Calculated properties

* the aqueous cleavage of the Ge-Si bond of Ge(SiH3)(OH)2-SiH3 (a cluster model of SiGe) by HF, 4 further explicit waters, etchant at 1 mol/L, direct path with no adduct: LC-ωPBE-D3(BJ)/SMD//B3LYP-D4 (remark: this method missed its lab check) Gibbs energy of the reactant complex relative to the separated reactants (25 °C) 20.4 kJ/mol, Gibbs energy of the first transition state relative to the separated reactants (Ge-F forms and Ge-Si breaks, 25 °C) 162.8 kJ/mol, Gibbs energy of the intermediate relative to the separated reactants (with the bond broken and a new group on the center, 25 °C) 158.8 kJ/mol, Gibbs energy of the second transition state relative to the separated reactants (2 H transfers, 25 °C) 156.9 kJ/mol, Gibbs energy of the product complex relative to the separated reactants (25 °C) -9.7 kJ/mol
* HF2⁻-mediated Si–O bond scission in the SiO2 model cluster Si(OH)2F-OSiH3 in water, plus 6 explicit H2O, etchant conc. 1 M, proceeding associatively: PBE0-D3(BJ)/SMD//B3LYP-D4 (remark: this method missed its lab check) Gibbs energy of the reactant complex relative to the separated reactants (25 °C) 7.0 kJ/mol, Gibbs energy of the first transition state relative to the separated reactants (Si-F forms, 25 °C) 37.5 kJ/mol, Gibbs energy of the first intermediate relative to the separated reactants (adduct, 25 °C) 11.5 kJ/mol, Gibbs energy of the second intermediate relative to the separated reactants (adduct, 25 °C) 31.8 kJ/mol, Gibbs energy of the third transition state relative to the separated reactants (Si-O breaks, 25 °C) 35.1 kJ/mol, Gibbs energy of the product complex relative to the separated reactants (25 °C) 5.5 kJ/mol
* the aqueous oxidation of the Ge-Ge bond of GeH3-GeH3 (a cluster model of germanium) by H2SO5, 3 further explicit waters, etchant at 1 mol/L, its parts already together, one-step oxidation: ωB97M-V/SMD//B3LYP-D4 (remark: this method missed its lab check) Gibbs energy of the reactant complex relative to the separated reactants (25 °C) 30.2 kJ/mol, Gibbs energy of the product complex relative to the separated reactants (25 °C) -350.8 kJ/mol
* aqueous cleavage of the Si-N bond of SiCl(OH)2-NHSiH3 (a cluster model of nitride with leftover Cl) by HF2⁻ with NH4⁺, associative mechanism, 3 additional explicit waters, preformed etchant complex at 1 mol/L: ωB97M-V/C-PCM//B3LYP-D4 (remark: this method missed its lab check) Gibbs energy of the reactant complex relative to the separated reactants (25 °C) 13.4 kJ/mol, Gibbs energy of the first transition state relative to the separated reactants (Si-F forms and H transfer, 25 °C) 37.8 kJ/mol, Gibbs energy of the first intermediate relative to the separated reactants (adduct, 25 °C) 4.0 kJ/mol, Gibbs energy of the second transition state relative to the separated reactants (2 H transfers, 25 °C) 24.9 kJ/mol, Gibbs energy of the second intermediate relative to the separated reactants (adduct, 25 °C) -7.8 kJ/mol, Gibbs energy of the third transition state relative to the separated reactants (Si-N breaks, 25 °C) 6.1 kJ/mol
* the aqueous cleavage of the Si-Si bond of Si(OH)2-Si on an edge of a ten-atom cage cut from silicon and capped with H, as on a (100) face (a cluster model of silicon) by water (helped by NH3), 3 further explicit waters, etchant at 1 mol/L, associative path: r²SCAN-D4/SMD//B3LYP-D4 (remark: this method missed its lab check) Gibbs energy of the reactant complex relative to the separated reactants (25 °C) -4.2 kJ/mol, Gibbs energy of the first transition state relative to the separated reactants (Si-O forms and H transfer, 25 °C) 36.6 kJ/mol, Gibbs energy of the first intermediate relative to the separated reactants (adduct, 25 °C) 28.0 kJ/mol, Gibbs energy of the second transition state relative to the separated reactants (Si-Si breaks, 25 °C) 28.9 kJ/mol, Gibbs energy of the second intermediate relative to the separated reactants (with the bond broken and a new group on the center, 25 °C) -0.9 kJ/mol, Gibbs energy of the third transition state relative to the separated reactants (H transfer, 25 °C) 0.6 kJ/mol
* oxidation of the Si–Ge bond in the SiGe cluster model Si(GeH3)(OH)2-GeH3 by HO2⁻ in water, additional explicit waters: none, etchant: 1 mol/L, oxidation mechanism: stepwise: DLPNO-CCSD(T)/CBS//B3LYP-D4 plus ωB97M-V/SMD solvation (remark: this method missed its lab check; with so few waters the separated reactants lie too high, so the etchant seems too reactive) Gibbs energy of the reactant complex relative to the separated reactants (25 °C) -30.7 kJ/mol, Gibbs energy of the first transition state relative to the separated reactants (Si-O forms and H transfer, 25 °C) 5.7 kJ/mol, Gibbs energy of the intermediate relative to the separated reactants (adduct, 25 °C) -43.6 kJ/mol, Gibbs energy of the second transition state relative to the separated reactants (Ge-O forms, Si-Ge breaks, O-O breaks and H transfer, 25 °C) -30.0 kJ/mol, Gibbs energy of the product complex relative to the separated reactants (25 °C) -506.5 kJ/mol
* In-O bond-breaking step in wet etching of In2O3 (modeled by the InCl2(H2O)-OIn(OH)2(H2O) cluster) by liquid water, hydrolytic cleavage in neat water with 3 additional explicit waters: ωB97M-V/C-PCM//B3LYP-D4 (remark: this method missed its lab check; includes the metal's uptake of water; the metal may hold too few waters; forms with a further bridge, which can be much lower, were left out) Gibbs energy of the reactant complex relative to the separated reactants (25 °C) -81.8 kJ/mol, Gibbs energy of the transition state relative to the separated reactants (In-O breaks, 25 °C) -45.0 kJ/mol, Gibbs energy of the product complex relative to the separated reactants (25 °C) -58.9 kJ/mol
* titanium silicate model compound Si(OH)3-OTi(OH)3 undergoing neutral Si–O hydrolysis in aqueous medium, neat H₂O, associative path, 3 added explicit H₂O: LC-ωPBE-D3(BJ)/SMD//B3LYP-D4 (remark: this method missed its lab check; includes the metal's uptake of water; the metal may hold too few waters; forms with a further bridge, which can be much lower, were left out) Gibbs energy of the reactant complex relative to the separated reactants (25 °C) -1.5 kJ/mol, Gibbs energy of the intermediate relative to the separated reactants (adduct, 25 °C) 44.6 kJ/mol, Gibbs energy of the second transition state relative to the separated reactants (Si-O breaks, 25 °C) 59.0 kJ/mol, Gibbs energy of the product complex relative to the separated reactants (25 °C) 18.3 kJ/mol
* the aqueous cleavage of the Si-N bond of SiF3-N(SiH3)2 (a cluster model of silicon nitride) by water, 1 further explicit water, in pure water, associative path: ωB97M-V/SMD//B3LYP-D4 (remark: this method missed its lab check) Gibbs energy of the reactant complex relative to the separated reactants (25 °C) 24.2 kJ/mol, Gibbs energy of the first intermediate relative to the separated reactants (adduct, 25 °C) 19.4 kJ/mol, Gibbs energy of the second transition state relative to the separated reactants (2 H transfers, 25 °C) 62.0 kJ/mol, Gibbs energy of the second intermediate relative to the separated reactants (adduct, 25 °C) 1.6 kJ/mol, Gibbs energy of the third transition state relative to the separated reactants (Si-N breaks, 25 °C) 8.8 kJ/mol, Gibbs energy of the product complex relative to the separated reactants (25 °C) -12.8 kJ/mol
* the aqueous cleavage of the Ti-O bond of TiF3-OTi(OH)3 (a cluster model of TiO2) by F⁻, 3 further explicit waters, etchant at 1 mol/L, a path on which the metal first binds the new group: ωB97M-V/C-PCM//B3LYP-D4 (remark: this method missed its lab check; includes the metal's uptake of water; the metal may hold too few waters; forms with a further bridge, which can be much lower, were left out) Gibbs energy of the reactant complex relative to the separated reactants (25 °C) -64.5 kJ/mol, Gibbs energy of the first transition state relative to the separated reactants (Ti-F forms and H transfer, 25 °C) -37.3 kJ/mol
* OH⁻-mediated Si–O bond scission in the SiO2 model cluster Si(OSiH3)(OH)2-OSiH3 in water, plus 4 explicit H2O, etchant conc. 1 M, proceeding associatively: ωB97M-V/C-PCM//B3LYP-D4 (remark: this method missed its lab check) Gibbs energy of the reactant complex relative to the separated reactants (25 °C) -21.0 kJ/mol, Gibbs energy of the first transition state relative to the separated reactants (Si-O forms and H transfer, 25 °C) 38.8 kJ/mol, Gibbs energy of the intermediate relative to the separated reactants (adduct, 25 °C) -2.5 kJ/mol, Gibbs energy of the second transition state relative to the separated reactants (Si-O breaks, 25 °C) 25.8 kJ/mol, Gibbs energy of the product complex relative to the separated reactants (25 °C) -20.3 kJ/mol
* aqueous cleavage of the Si-N bond of Si(OSi(OH)3)(OH)2-NHSiH3 (a cluster model of nitride with silica on it) by H2PO4⁻, plus 3 explicit H2O, etchant conc. 1 M, proceeding associatively: LC-ωPBE-D3(BJ)/SMD//B3LYP-D4 (remark: this method missed its lab check) Gibbs energy of the reactant complex relative to the separated reactants (25 °C) -8.6 kJ/mol, Gibbs energy of the first transition state relative to the separated reactants (Si-O forms, 25 °C) 36.3 kJ/mol, Gibbs energy of the intermediate relative to the separated reactants (adduct, 25 °C) -14.8 kJ/mol, Gibbs energy of the second transition state relative to the separated reactants (Si-N breaks, 25 °C) 0.0 kJ/mol, Gibbs energy of the product complex relative to the separated reactants (25 °C) -44.2 kJ/mol